First-principles data

Formula, Method, Sn-Cl distance to the leaving ligand in the reactant [Å], Total Wiberg-Mayer bond order to the leaving ligand, Relaxed force constant of the bond that breaks [N/m], Bader charge on the leaving ligand in the reactant [e], Electronic dissociation energy to unrelaxed fragments [kJ/mol]
gas-phase reaction SnEtCl3 → SnEtCl2 + Cl, PBE0-D3(BJ), 2.317, 0.82, 225, -0.57, 379